Computed values

Within vdW-DF2, SrAl2As2 (space group P63/mmc) is found to have an average electron effective mass of 0.33 m_0.

Within GGA-PBEsol, trigonal CsHgInCl6 (space group No. 149) is found to have an average electron effective mass of 0.64 m_0.

monoclinic Cs2LiAgTiTe4 (space group No. 3) was studied in r²SCAN (remark: doubtful), where its average electron effective mass equals 1.38 m_0.

Within LAK, trigonal CdHgSSe (space group No. 156) is found to have an average electron effective mass of 0.06 m_0.

monoclinic Pt3SeS5 (space group No. 8) was studied in r²SCAN+rVV10 (remark: doubtful), where its average electron effective mass equals 0.29 m_0.

A 2D form of trigonal AlGeTe3 (space group No. 162) (1 layer) was studied in rVV10, where its average electron effective mass equals 0.09 m_0.

A 2D form of monoclinic USeO5 (space group No. 11) (2 layers) was studied in r²SCAN+D3(BJ)-ATM (remark: doubtful), where its average electron effective mass equals 8.88 m_0.

Within r²SCAN, tetragonal In4AlSb5 (space group No. 119) is found to have an average electron effective mass of 0.03 m_0.

Within GGA-PBEsol, Zn3Cd3S4Se2 (space group P1) is found to have an average electron effective mass of 0.11 m_0.

Within r²SCAN, trigonal ScTlGeCl6 (space group No. 149) (remark: doubtful) is found to have an average electron effective mass of 3.79 m_0.

monoclinic Tl2Cu2ZrS4 (space group No. 12) was studied in LDA (remark: doubtful: the gap is so narrow that the bands may be inverted), where its average electron effective mass equals 0.36 m_0.

Within HSE, KTlTe2 (space group I4/mcm) is found to have an average electron effective mass of 0.22 m_0.

Within r²SCAN, rhombohedral Ag3TaSSe3 (space group No. 160) is found to have an average electron effective mass of 0.53 m_0.

A sheet of Ga4Se3S (space group C2/m) (3 layers) was studied in HISS+SOC (remark: doubtful), where its average electron effective mass equals 0.39 m_0.

monoclinic PbZr3O7 (space group No. 11) was studied in GGA-PBEsol, where its average electron effective mass equals 0.94 m_0.

A 2D form of monoclinic Ga2SeS (space group No. 10) (1 layer) was studied in LDA, where its average electron effective mass equals 0.19 m_0.

monoclinic Y4N2STeSe (space group No. 8) was studied in AK13 (remark: doubtful), where its average electron effective mass equals 1.22 m_0.

tetragonal GaAl2BN4 (space group No. 82) was studied in WC, where its average electron effective mass equals 0.45 m_0.

monoclinic BaSb2O4 (space group No. 12) was studied in r²SCAN+D3(BJ) (remark: doubtful: this method may have relaxed the cell to another structure than the given one), where its average electron effective mass equals 1.26 m_0.

monoclinic CsRbAg6Se4 (space group No. 8) was studied in MS-B86bl, where its average electron effective mass equals 0.14 m_0.

A 2D form of triclinic HgHI (space group No. 1) (2 layers) was studied in PBEsol+D3(BJ), where its average electron effective mass equals 0.29 m_0.

Within r²SCAN+D3(BJ), orthorhombic C2N2H5Cl (space group No. 36) is found to have an average electron effective mass of 2.22 m_0.

orthorhombic AlB7Sb8 (space group No. 44) was studied in GGA-PBEsol (remark: doubtful: the gap is so narrow that the bands may be inverted), where its average electron effective mass equals 0.23 m_0.

monoclinic Ga5AlP4As2 (space group No. 8) was studied in GGA-PBEsol (remark: doubtful), where its average electron effective mass equals 0.13 m_0.

Within r²SCAN+D3(BJ), a sheet of W2S3Te (space group C2/m) (1 layer) is found to have an average electron effective mass of 0.43 m_0.

Within mBJ, monoclinic barium aluminum oxide (space group No. 11) (remark: doubtful) is found to have an average electron effective mass of 2.06 m_0.

Within r²SCAN, orthorhombic Fr2MgS2 (space group No. 72) is found to have an average electron effective mass of 0.26 m_0.

Within r²SCAN, a 2D form of monoclinic SnGeBi4Te8 (space group No. 10) (2 layers) is found to have an average electron effective mass of 0.10 m_0.

Within r²SCAN+rVV10, cubic MgNbRuAl (space group No. 216) is found to have an average electron effective mass of 0.32 m_0.

kesterite CZSiS (space group No. 82) was studied in HSE, where its average electron effective mass equals 0.25 m_0.

monoclinic lanthanum dititanate (space group No. 12) was studied in vdW-DF2 (remark: doubtful), where its average electron effective mass equals 3.17 m_0.

Within HLE17, a sheet of ZrSnS4 (space group Pmn21) (2 layers) is found to have an average electron effective mass of 0.38 m_0.